Computed values

GGA-PBEsol predicts that the (110) surface of CoPd2Ni (Pmm2) (6.4 Å film) has a mean density of states in a window of roughly ±0.2 eV centred on EF of 1.335 states/eV per atom, a spin polarization ratio near the Fermi energy of -71.30 % and a maximum local spin moment of 2.009 μB.
GGA-PBEsol predicts that MoNi3 (Pmmn) has a mean density of states in a window of roughly ±0.2 eV centred on EF of 0.780 states/eV per atom.
DFT-LDA gives a (100)-oriented surface of ordered TaAs0.5P0.5 (Imm2, no. 44) (10.1 Å film) a mean density of states in a window of roughly ±0.2 eV centred on EF of 0.456 states/eV per atom.
vdW-DF2 predicts that a (10-10) surface slab of Sr (about 7 Å thick, with La for the outermost Sr) has a mean density of states in a window of roughly ±0.2 eV centred on EF of 2.462 states/eV per atom.
GGA-PBEsol gives the (110) surface of TiCrH (Amm2) (7.5 Å film) (remark: doubtful) a mean density of states in a window of roughly ±0.2 eV centred on EF of 0.859 states/eV per atom.
GGA-PBE gives a (10-10)-oriented surface of Hf5ZrN6 (P-62m, no. 189) (4.7 Å film) a mean density of states in a window of roughly ±0.2 eV centred on EF of 0.661 states/eV per atom.
GGA-PBE gives a (11-20)-oriented surface of NiAgAl2 (R-3m, no. 166) (5.6 Å film) a mean density of states in a window of roughly ±0.2 eV centred on EF of 0.546 states/eV per atom.
GGA-PBE predicts that the (11-20) surface of In2Bi (P63/mmc) (5.5 Å film) (remark: doubtful) has a mean density of states in a window of roughly ±0.2 eV centred on EF of 0.391 states/eV per atom.
DFT-LDA predicts that Si2CGe (Pmn2_1, no. 31) has a mean density of states in a window of roughly ±0.2 eV centred on EF of 0.132 states/eV per atom.
r²SCAN gives a (001)-oriented surface of ordered W0.5Mo0.5Si2 (I4_1/amd, no. 141) (7.8 Å film) a mean density of states in a window of roughly ±0.2 eV centred on EF of 0.357 states/eV per atom.
r²SCAN predicts that a (100)-oriented surface of Hf3CN2 (C2/m, no. 12) (14.6 Å film) has a mean density of states in a window of roughly ±0.2 eV centred on EF of 0.351 states/eV per atom.
GGA-PBEsol gives a (11-20)-oriented surface of InAuNiSn (P3m1, no. 156) (8.3 Å film) a mean density of states in a window of roughly ±0.2 eV centred on EF of 0.578 states/eV per atom.
GGA-PBEsol gives a (11-20)-oriented surface of TiTaC2 (R-3m, no. 166) (7.7 Å film) a mean density of states in a window of roughly ±0.2 eV centred on EF of 0.359 states/eV per atom.
GGA-PBE gives a (11-20)-oriented surface of WC-type NbN (P-6m2, no. 187) (7.3 Å film) a mean density of states in a window of roughly ±0.2 eV centred on EF of 0.540 states/eV per atom.
GGA-PBEsol predicts that a (110)-oriented surface of LiNi2Sn (Fm-3m, no. 225) (10.6 Å film) has a mean density of states in a window of roughly ±0.2 eV centred on EF of 0.667 states/eV per atom.
GGA-PBEsol gives a (100) film of InAl6 (about 14 Å thick ({221} on the underlying cubic axes), with Sn for the outermost Al) a mean density of states in a window of roughly ±0.2 eV centred on EF of 0.450 states/eV per atom.
GGA-PBE predicts that WMoN2 (P3m1) has a mean density of states in a window of roughly ±0.2 eV centred on EF of 0.678 states/eV per atom.
r²SCAN predicts that Pt3Ni4 (C2/m, no. 12) has a mean density of states in a window of roughly ±0.2 eV centred on EF of 0.994 states/eV per atom, a spin polarization ratio near the Fermi energy of -66.08 % and a maximum local spin moment of 0.932 μB.
WC+SOC gives a (0001)-oriented surface of hcp Ag (P6_3/mmc, no. 194) (7.1 Å film) a mean density of states in a window of roughly ±0.2 eV centred on EF of 0.308 states/eV per atom.
GGA-PBEsol predicts that ThSb (Fm-3m, no. 225) has a mean density of states in a window of roughly ±0.2 eV centred on EF of 0.732 states/eV per atom and a mean Fermi velocity ⟨vF⟩ of 6.032 10⁵ m/s.
DFT-LDA predicts that the (101) surface of Ni2TlS2 (I4/mmm) (7.1 Å film) has a mean density of states in a window of roughly ±0.2 eV centred on EF of 0.942 states/eV per atom.
GGA-PBE gives the (10-10) surface of Fe2P-type Pt2Ge (P-62m) (17.7 Å film) a mean density of states in a window of roughly ±0.2 eV centred on EF of 0.277 states/eV per atom.
GGA-PBEsol predicts that Ti (P6/mmm) has a mean density of states in a window of roughly ±0.2 eV centred on EF of 0.960 states/eV per atom.
revPBE gives CrFeRh2 (Pmmm, no. 47) (remark: doubtful) a mean density of states in a window of roughly ±0.2 eV centred on EF of 0.872 states/eV per atom, a mean Fermi velocity ⟨vF⟩ of 3.527 10⁵ m/s, a spin polarization ratio near the Fermi energy of -7.45 % and a maximum local spin moment of 2.647 μB.